DFT results

SnO2 (stannic oxide), In_Sn in a sheet, 14.3% In-doped / DFT-PBE / net spin magnetization integrated over the cell 1 μ_B / largest local magnetic moment (spin contribution) 0.082 μ_B
ZnSn3O4 (space group #25), Cl_O (next to 2 Zn), 1 of 16 replaced / DFT-PBEsol (remark: doubtful) / net spin magnetization integrated over the cell 0.110 μ_B / largest local magnetic moment (spin contribution) 0.016 μ_B
ordered Li0.5Na0.5Cl0.5Br0.5 (space group #160), Te_Br, -1.5% (0001) epitaxial strain, dopant fraction 1/7 / DFT-PBEsol / net spin magnetization integrated over the cell 1 μ_B / largest local magnetic moment (spin contribution) 0.742 μ_B
Ruddlesden–Popper Ti2Sr3O7 (space group #139), neutral V_O (site 3 of 3), supercell of 48 atoms / r2SCAN+rVV10 (remark: doubtful: the moment doesn't fit the electron count, so bands are partly filled on this k-mesh) / net spin magnetization integrated over the cell 1.556 μ_B / largest local magnetic moment (spin contribution) 0.189 μ_B
NiGa2S4 (nickel gallium sulfide), Mn_Ga in a sheet, 1 of 8 replaced / DFT-r2SCAN (remark: not the ground state) / net spin magnetization integrated over the cell 12 μ_B / largest local magnetic moment (spin contribution) 4.262 μ_B
C (carbon) (space group #69), neutral V_C, supercell of 24 atoms / SCC-DFTB+LJ (tight binding) (remark: doubtful: the moment doesn't fit the electron count, so bands are partly filled on this k-mesh) / net spin magnetization integrated over the cell 1.538 μ_B / largest local magnetic moment (spin contribution) 0.503 μ_B
Sc2Ge2Te5 (space group #164), Hf_Sc, 1 of 8 replaced / rev-vdW-DF2 (remark: doubtful) / net spin magnetization integrated over the cell 0.369 μ_B / largest local magnetic moment (spin contribution) 0.079 μ_B
ordered Ge0.5Si0.5O2 (space group #82), Al_Si, +2.25% (001) epitaxial strain, dopant fraction 1/4 / DFT (LDA) / net spin magnetization integrated over the cell 1 μ_B / largest local magnetic moment (spin contribution) 0.224 μ_B
Hf3SSe5 (space group #156), neutral V_Hf (site 3 of 3), supercell of 63 atoms / DFT (LDA) (remark: doubtful) / net spin magnetization integrated over the cell 0.002 μ_B
ordered LiTa0.5Nb0.5O3 (space group #146), Ni_Li (site 1 of 2), 1 of 8 replaced / DFT-r2SCAN / net spin magnetization integrated over the cell 1 μ_B / largest local magnetic moment (spin contribution) 1.456 μ_B
ordered Ba0.5Sr0.5RuO3 (space group #38), N_O (site 2 of 4), 1 of 18 replaced / DFT-HSE06 (remark: doubtful) / net spin magnetization integrated over the cell 9 μ_B
Cd3Mg3SeTe5 (space group #156), Sb_Mg (site 2 of 3), 1 of 9 replaced / WC (remark: doubtful: the moment doesn't fit the electron count, so bands are partly filled on this k-mesh) / net spin magnetization integrated over the cell 0.778 μ_B / largest local magnetic moment (spin contribution) 0.205 μ_B